Compound & Symmetry & System & Functional & Remark & Result \\
\hline
Zr3ReAl3Si2 & P-62m & - & HSE06 & - & average DOS within approximately ±0.2 eV of the Fermi level 0.440 states/eV per atom \\
Ta3WB3 & R3m & at 3 GPa & PBEsol & - & average DOS within approximately ±0.2 eV of the Fermi level 0.422 states/eV per atom \\
BaNbAs₂ & R3̄m, #166 & - & HSE06 & - & average DOS within approximately ±0.2 eV of the Fermi level 0.562 states/eV per atom; average electron speed at the Fermi level 4.122 10⁵ m/s \\
ScAgCuAl & F-43m & - & LDA & - & average DOS within approximately ±0.2 eV of the Fermi level 0.389 states/eV per atom; average electron speed at the Fermi level 5.776 10⁵ m/s \\
Ti3Ru2NiGa2Al & Amm2 & - & r2SCAN & - & average DOS within approximately ±0.2 eV of the Fermi level 0.667 states/eV per atom \\
Mg₄RhPd₂Ag & R3̄m, #166 & -1.5% biaxial strain in the (11-20) plane & PBEsol & - & average DOS within approximately ±0.2 eV of the Fermi level 0.414 states/eV per atom; E(ε) − E(0) 4.156 meV/atom; direction-averaged in-plane stress σip (positive for tension) -2.873 GPa \\
Sr₂Pt₃Sb₄ & P4̄m2, #115 & - & PBEsol & - & average DOS within approximately ±0.2 eV of the Fermi level 0.412 states/eV per atom \\
CrNiPd₆ & P4/mmm, #123 & - & PBEsol & not the ground state; doubtful & average DOS within approximately ±0.2 eV of the Fermi level 1.575 states/eV per atom; spin polarisation near the Fermi level 46.82 %; Hill shear modulus 74.53 GPa; polycrystalline Young's modulus (Hill) 198.5 GPa; elastic stiffness constant C11 321.0 GPa; elastic stiffness constant C12 108.4 GPa \\
Ti₃VCrN₅ & R3m, #160 & - & WC & - & average DOS within approximately ±0.2 eV of the Fermi level 0.464 states/eV per atom; spin polarisation near the Fermi level -0.77 %; highest spin moment of any atom 2.078 μ_B \\
Ta₂Se₃ & P2₁/m, #11 & +1% uniaxial strain along [100] & OFR2 & - & average DOS within approximately ±0.2 eV of the Fermi level 0.422 states/eV per atom \\
Mn2Hg2S3Te & Pmmm & - & HSE06 & not the ground state & average DOS within approximately ±0.2 eV of the Fermi level 0.093 states/eV per atom; spin polarisation near the Fermi level 8.61 %; highest spin moment of any atom 4.599 μ_B \\
Nb₂FeIr₃ & Cmmm, #65 & - & AM05 & - & average DOS within approximately ±0.2 eV of the Fermi level 0.608 states/eV per atom; spin polarisation near the Fermi level -22.27 %; highest spin moment of any atom 1.243 μ_B \\
SnSi₃C₂Ge₂ & Cm, #8 & at 1.5 GPa & PBEsol & - & average DOS within approximately ±0.2 eV of the Fermi level 0.237 states/eV per atom \\
MoW2Se3Te3 & P3m1 & - & LDA+SOC & - & average DOS within approximately ±0.2 eV of the Fermi level 0.370 states/eV per atom \\
CoNi₂Ga & P4/mmm, #123 & -2% biaxial strain in the (001) plane & PBEsol & - & average DOS within approximately ±0.2 eV of the Fermi level 1.055 states/eV per atom; average electron speed at the Fermi level 2.166 10⁵ m/s; spin polarisation near the Fermi level -56.97 %; highest spin moment of any atom 1.121 μ_B; E(ε) − E(0) 6.599 meV/atom; direction-averaged in-plane stress σip (positive for tension) -5.248 GPa \\
Hf₂Sn & I4/mmm, #139 & +3% biaxial strain in the (001) plane, other dimensions held & LDA & doubtful: the average over energy may be far from the value at the Fermi level itself, and can even change the other way & average DOS within approximately ±0.2 eV of the Fermi level 0.545 states/eV per atom \\
Mg₂Y₃Al & P3̄m1, #164 & on the lattice of Mg2Y3In & PBEsol & - & average DOS within approximately ±0.2 eV of the Fermi level 0.982 states/eV per atom; Hill shear modulus 29.60 GPa; polycrystalline Young's modulus (Hill) 72.92 GPa; elastic stiffness constant C11 100.5 GPa; elastic stiffness constant C12 24.45 GPa; elastic stiffness constant C13 11.85 GPa \\
NbMo₈ & I4/mmm, #139 & -0.5% biaxial strain in the (001) plane & r2SCAN & - & average DOS within approximately ±0.2 eV of the Fermi level 0.525 states/eV per atom; E(ε) − E(0) 1.297 meV/atom; direction-averaged in-plane stress σip (positive for tension) -2.694 GPa \\
Rb2LiCdF6 & Fm-3m & -1% biaxial strain in the (001) plane & OFR2 & - & average DOS within approximately ±0.2 eV of the Fermi level 0.735 states/eV per atom \\
Zr5Al2B3 & R-3m & on the lattice of Zr5Al2C3 & MS1 & - & average DOS within approximately ±0.2 eV of the Fermi level 0.666 states/eV per atom \\
MoAu₃ & I4/mmm, #139 & - & r2SCAN & - & average DOS within approximately ±0.2 eV of the Fermi level 0.708 states/eV per atom; average electron speed at the Fermi level 3.171 10⁵ m/s; spin polarisation near the Fermi level 27.44 %; highest spin moment of any atom 2.192 μ_B \\
LaZnAl₂Sn & I4mm, #107 & - & HSE06 & - & average DOS within approximately ±0.2 eV of the Fermi level 0.425 states/eV per atom \\
PtPd₂Au & P4/mmm, #123 & +3% biaxial strain in the (001) plane, other dimensions held & LDA & - & average DOS within approximately ±0.2 eV of the Fermi level 1.554 states/eV per atom; average electron speed at the Fermi level 2.577 10⁵ m/s; E(ε) − E(0) 37.53 meV/atom; direction-averaged in-plane stress σip (positive for tension) 12.37 GPa \\
Ga₃BP₂Sb₂ & Cm, #8 & +4.5% shear strain between [100] and [010] & SG4 & - & average DOS within approximately ±0.2 eV of the Fermi level 0.066 states/eV per atom \\